Simulation summary

an extra Ag atom in borosilicate glass with four B to 15 Si (net charge -1, mean of per-cell minimum-energy sites) was studied in r²SCAN (remark: this method missed its lab check; the glass is a bond-switching model), where its distance from Ag to its nearest atom equals 2.25 Å.